Simulation summary

crystal & space group & system & method & remark & result \\
\hline
(10$\bar{1}$0)-oriented Y$_{4}$TlInSe$_{2}$ surface & P$\bar{6}$m2 & - & r2SCAN & on the In side of (10−10), N next to Y, H to In and Y & E$_{a}$(NH$_{3}$* dissociation, r2SCAN) 0.86 eV; E$_{TS}$ for NH$_{3}$ dissociation in r2SCAN -0.157 eV \\
(021)-oriented NaZr$_{3}$N$_{4}$ surface & Cmmm & - & r2SCAN & on (021), N next to Zr, H to N, Na and Zr & E$_{a}$(NH$_{3}$* dissociation, r2SCAN) 0.44 eV; E$_{TS}$ for NH$_{3}$ dissociation in r2SCAN -0.33 eV \\
(110)-oriented La$_{3}$Ni$_{6}$Si$_{2}$ surface & Im$\bar{3}$m & - & r2SCAN & on the LaNiSi side of (110), next to La & E$_{a}$(NH$_{3}$* dissociation, r2SCAN) 0.54 eV; E$_{TS}$ for NH$_{3}$ dissociation in r2SCAN -0.23 eV \\
CrNb3S6 & P6322 & (0001) surface & r2SCAN & on (0001), N next to Cr, H to S & E$_{a}$(NH$_{3}$* dissociation, r2SCAN) 1.37 eV; r2SCAN final-state (FS) energy of NH$_{3}$ split into neighbouring adsorbates -0.29 eV; E$_{TS}$ for NH$_{3}$ dissociation in r2SCAN -0.113 eV \\
Mg17GaAl11 & Cm & (110) surface & r2SCAN & on the Mg2GaAl side of (110), next to Mg & E$_{a}$(NH$_{3}$* dissociation, r2SCAN) 1.34 eV; r²SCAN barrier height E$_{b}$ for dissociative chemisorption of gaseous NH$_{3}$ 0.42 eV; r2SCAN final-state (FS) energy of NH$_{3}$ split into neighbouring adsorbates -1.41 eV; E$_{TS}$ for NH$_{3}$ dissociation in r2SCAN 0.424 eV \\
(010)-oriented CoNi$_{3}$Si$_{4}$ surface & Pm & - & r2SCAN & on the NiSi side of (010), next to Si & E$_{a}$(NH$_{3}$* dissociation, r2SCAN) 0.46 eV; E$_{TS}$ for NH$_{3}$ dissociation in r2SCAN -0.47 eV; r2SCAN final-state (FS) energy of NH$_{3}$ split into neighbouring adsorbates -1.39 eV \\
Sc2NbN3 & I4/mmm & (110) surface & r2SCAN & on (110), N next to Nb, H to N and Nb & E$_{a}$(NH$_{3}$* dissociation, r2SCAN) 0.60 eV; E$_{TS}$ for NH$_{3}$ dissociation in r2SCAN -0.116 eV \\
(110)-oriented Cu$_{2}$TiAl surface & Fm$\bar{3}$m & - & r2SCAN & on (110), N next to Ti, H to Cu and Ti & E$_{a}$(NH$_{3}$* dissociation, r2SCAN) 1.00 eV; E$_{TS}$ for NH$_{3}$ dissociation in r2SCAN -0.318 eV; r2SCAN final-state (FS) energy of NH$_{3}$ split into neighbouring adsorbates -1.66 eV \\
(100)-oriented KCu$_{2}$Ga$_{3}$ surface & Cmcm & - & r2SCAN & on the KGa side of (100), N next to K, H to Ga and K & E$_{a}$(NH$_{3}$* dissociation, r2SCAN) 1.16 eV; r²SCAN barrier height E$_{b}$ for dissociative chemisorption of gaseous NH$_{3}$ 0.70 eV; E$_{TS}$ for NH$_{3}$ dissociation in r2SCAN 0.702 eV \\
(101)-oriented FeB-type LaCu surface & - & - & r2SCAN & on (101), N next to La, H to Cu and La & E$_{a}$(NH$_{3}$* dissociation, r2SCAN) 0.63 eV; r2SCAN final-state (FS) energy of NH$_{3}$ split into neighbouring adsorbates -1.96 eV; E$_{TS}$ for NH$_{3}$ dissociation in r2SCAN -0.085 eV \\
(10$\bar{1}$0)-oriented Sc$_{2}$InS surface & P6$_{3}$/mmc & - & r2SCAN & on (10−10), next to Sc & E$_{a}$(NH$_{3}$* dissociation, r2SCAN) 0.90 eV; E$_{TS}$ for NH$_{3}$ dissociation in r2SCAN -0.137 eV \\
(110)-oriented Hf$_{2}$MoTl surface & Fm$\bar{3}$m & - & r2SCAN & on (110), N next to Hf and Mo, H to Mo & E$_{a}$(NH$_{3}$* dissociation, r2SCAN) 0.72 eV; E$_{TS}$ for NH$_{3}$ dissociation in r2SCAN -0.49 eV \\
ZrNi4In & F-43m & (100) surface & r2SCAN & on (100), N next to Zr, H to Ni and Zr & E$_{a}$(NH$_{3}$* dissociation, r2SCAN) 0.77 eV; E$_{TS}$ for NH$_{3}$ dissociation in r2SCAN -0.459 eV \\
(130)-oriented Ta$_{3}$GeN surface & Cmcm & - & r2SCAN & on (130), next to Ta & E$_{a}$(NH$_{3}$* dissociation, r2SCAN) 1.09 eV; r2SCAN final-state (FS) energy of NH$_{3}$ split into neighbouring adsorbates -1.28 eV; E$_{TS}$ for NH$_{3}$ dissociation in r2SCAN -0.012 eV \\
Ba5In2O2 & C2/m & (010) surface & r2SCAN & on (010), N next to Ba, H to Ba and O & E$_{a}$(NH$_{3}$* dissociation, r2SCAN) 0.62 eV; E$_{TS}$ for NH$_{3}$ dissociation in r2SCAN -0.03 eV \\
(0001)-oriented Zr$_{2}$TaFe$_{8}$Al surface & R3m & - & r2SCAN & on the Fe side of (0001), next to Fe & E$_{a}$(NH$_{3}$* dissociation, r2SCAN) 0.54 eV; r2SCAN final-state (FS) energy of NH$_{3}$ split into neighbouring adsorbates -1.61 eV; E$_{TS}$ for NH$_{3}$ dissociation in r2SCAN -0.08 eV \\
HfNb3C4 & R-3m & (01-18) surface & r2SCAN & on (01−18), N next to Hf, H to C and Hf & E$_{a}$(NH$_{3}$* dissociation, r2SCAN) 0.99 eV; r²SCAN barrier height E$_{b}$ for dissociative chemisorption of gaseous NH$_{3}$ 0.04 eV; E$_{TS}$ for NH$_{3}$ dissociation in r2SCAN 0.038 eV \\
(001)-oriented NiCoAs$_{2}$S$_{2}$ surface & P2$_{1}$ & - & r2SCAN & on (001), N next to Co, H to As & E$_{a}$(NH$_{3}$* dissociation, r2SCAN) 1.57 eV; r²SCAN barrier height E$_{b}$ for dissociative chemisorption of gaseous NH$_{3}$ 0.57 eV; r2SCAN final-state (FS) energy of NH$_{3}$ split into neighbouring adsorbates 0.54 eV; E$_{TS}$ for NH$_{3}$ dissociation in r2SCAN 0.571 eV \\
Ga2Ti7O6 & C2/m & (20-1) surface & r2SCAN & on the O side of (20−1), next to Ti & E$_{a}$(NH$_{3}$* dissociation, r2SCAN) 0.55 eV; r2SCAN final-state (FS) energy of NH$_{3}$ split into neighbouring adsorbates -2.55 eV; E$_{TS}$ for NH$_{3}$ dissociation in r2SCAN -0.494 eV \\
(001)-oriented ZrNi$_{2}$Si$_{2}$ surface & I4/mmm & - & r2SCAN & on the Zr side of (001), N next to Zr, H to Si and Zr & E$_{a}$(NH$_{3}$* dissociation, r2SCAN) 0.95 eV; E$_{TS}$ for NH$_{3}$ dissociation in r2SCAN -0.121 eV \\
(110)-oriented NiZnGa$_{4}$ surface & I4/mcm & - & r2SCAN & on the second side of (110), N next to Ga, H to Ni & E$_{a}$(NH$_{3}$* dissociation, r2SCAN) 1.24 eV; r²SCAN barrier height E$_{b}$ for dissociative chemisorption of gaseous NH$_{3}$ 0.69 eV; r2SCAN final-state (FS) energy of NH$_{3}$ split into neighbouring adsorbates 0.07 eV; E$_{TS}$ for NH$_{3}$ dissociation in r2SCAN 0.693 eV \\
ScO & Pmmn & (031) surface & r2SCAN & on (031), next to Sc & E$_{a}$(NH$_{3}$* dissociation, r2SCAN) 0.58 eV; E$_{TS}$ for NH$_{3}$ dissociation in r2SCAN -0.528 eV \\
(210)-oriented Sc$_{2}$Ge surface & Pnma & - & r2SCAN & on (210), next to Sc & E$_{a}$(NH$_{3}$* dissociation, r2SCAN) 0.48 eV; r2SCAN final-state (FS) energy of NH$_{3}$ split into neighbouring adsorbates -3.05 eV; E$_{TS}$ for NH$_{3}$ dissociation in r2SCAN -0.677 eV \\
Hf5NbN6 & C2/m & (10-1) surface & r2SCAN & on (10−1), N next to Hf, H to Hf and N & E$_{a}$(NH$_{3}$* dissociation, r2SCAN) 0.85 eV; E$_{TS}$ for NH$_{3}$ dissociation in r2SCAN -0.258 eV \\
SrGa2 & P6/mmm & (10-11) surface & r2SCAN & on (10−11), N next to Sr, H to Ga and Sr & E$_{a}$(NH$_{3}$* dissociation, r2SCAN) 1.03 eV; r²SCAN barrier height E$_{b}$ for dissociative chemisorption of gaseous NH$_{3}$ 0.32 eV; E$_{TS}$ for NH$_{3}$ dissociation in r2SCAN 0.322 eV \\
(101)-oriented Sc$_{4}$As$_{2}$O surface & I4/mmm & - & r2SCAN & on (101), next to Sc & E$_{a}$(NH$_{3}$* dissociation, r2SCAN) 0.33 eV; r2SCAN final-state (FS) energy of NH$_{3}$ split into neighbouring adsorbates -2.76 eV; E$_{TS}$ for NH$_{3}$ dissociation in r2SCAN -0.761 eV \\
(010)-oriented MgCoGa$_{2}$ surface & Cmcm & - & r2SCAN & on (010), N next to Mg, H to Co & E$_{a}$(NH$_{3}$* dissociation, r2SCAN) 1.04 eV; E$_{TS}$ for NH$_{3}$ dissociation in r2SCAN -0.02 eV \\
(110)-oriented CsCl-type LaZn surface & - & - & r2SCAN & on (110), N next to La, H to La and Zn & E$_{a}$(NH$_{3}$* dissociation, r2SCAN) 0.93 eV; r²SCAN barrier height E$_{b}$ for dissociative chemisorption of gaseous NH$_{3}$ 0.20 eV; r2SCAN final-state (FS) energy of NH$_{3}$ split into neighbouring adsorbates -1.62 eV; E$_{TS}$ for NH$_{3}$ dissociation in r2SCAN 0.199 eV \\
Ca2LaCd3 & Cmmm & (010) surface & r2SCAN & on (010), N next to Ca, H to Ca and Cd & E$_{a}$(NH$_{3}$* dissociation, r2SCAN) 1.08 eV; r²SCAN barrier height E$_{b}$ for dissociative chemisorption of gaseous NH$_{3}$ 0.32 eV; r2SCAN final-state (FS) energy of NH$_{3}$ split into neighbouring adsorbates -1.00 eV; E$_{TS}$ for NH$_{3}$ dissociation in r2SCAN 0.317 eV \\
(100)-oriented Sc$_{3}$S$_{4}$ surface & I4/mmm & - & r2SCAN & on (100), N next to Sc, H to S & E$_{a}$(NH$_{3}$* dissociation, r2SCAN) 1.61 eV; r²SCAN barrier height E$_{b}$ for dissociative chemisorption of gaseous NH$_{3}$ 0.56 eV; r2SCAN final-state (FS) energy of NH$_{3}$ split into neighbouring adsorbates 0.14 eV; E$_{TS}$ for NH$_{3}$ dissociation in r2SCAN 0.558 eV \\
(100)-oriented Dy$_{6}$TmS$_{8}$ surface & Fm$\bar{3}$m & - & r2SCAN & on the DyS side of (100), next to Dy & E$_{a}$(NH$_{3}$* dissociation, r2SCAN) 1.47 eV; r²SCAN barrier height E$_{b}$ for dissociative chemisorption of gaseous NH$_{3}$ 0.60 eV; r2SCAN final-state (FS) energy of NH$_{3}$ split into neighbouring adsorbates -0.98 eV; E$_{TS}$ for NH$_{3}$ dissociation in r2SCAN 0.602 eV \\
(100)-oriented Ce$_{3}$AsS$_{3}$ surface & P2$_{1}$3 & - & r2SCAN & on (100), N next to Ce, H to As and Ce & E$_{a}$(NH$_{3}$* dissociation, r2SCAN) 0.51 eV; E$_{TS}$ for NH$_{3}$ dissociation in r2SCAN -0.414 eV \\